Calculations on Na2Au2Zn (Immm) with r²SCAN yield an electrons per atom (filled shells, Au 5d) of 9.8, a band centre from the Fermi level (filled shells, Au 5d) of -4.64 eV, an electrons per atom (filled shells, Zn 3d) of 10 and a band centre from the Fermi level (filled shells, Zn 3d) of -7.62 eV.